Computed values

[LAK] substitutional Si on the Ti site in the TiN(001)/m-HfO2(010)/TiN(001) MIM stack, O-rich by 3.7 per nm², in the interfacial atomic layer of the electrode at interface 1, 5 N and 1 O nearest neighbours, areal density 9.4×10¹³ cm⁻² (remark: one site in one model; not checked against measurements): ΔEf at EF = EF(electrode), w.r.t. Si and hcp-Ti = 3.28 eV